Simulation summary

HSE06 hybrid DFT predicts that NbVMo2 in P4/mmm, tetragonal (remark: without LO-TO splitting) has a highest-frequency Γ mode without LO–TO splitting of 289 cm-1.
GGA-PBEsol gives Lu3RhNi2 in P4/mmm an elastic tensor component C33 of 167.1 GPa, an elastic tensor component C44 of 52.15 GPa, a Poisson's ratio νH in the Hill approximation of 0.322, a polycrystalline longitudinal elastic wave velocity vl of 3.881 km/s, an aggregate shear-wave velocity VS of 1.988 km/s and an elastic-constant Debye temperature TD of 255.3 K.
GGA-PBEsol predicts that TaW5Li4 in Cmmm, orthorhombic (remark: doubtful: the cell and its end members may not have kept one structure) has an alloy formation enthalpy from the I4/mmm parent compounds Ta3Li2 and W3Li2 of 37.74 meV atom⁻¹.
GGA-PBEsol gives Cu2Ag2Al in I4/mmm, tetragonal a density of electronic states g(E) within roughly 0.2 eV on either side of the Fermi level of 0.259 states/eV per atom, a directionally averaged bare plasma frequency of 7.311 eV, a free-carrier plasma energy in the ab plane of 7.561 eV, a free-carrier plasma energy in the c direction of 6.782 eV, a directionally averaged resistivity–mean free path product of 10.05 10⁻¹⁶ Ω m² and a product of resistivity and electron mean free path in the ab plane of 9.124 10⁻¹⁶ Ω m².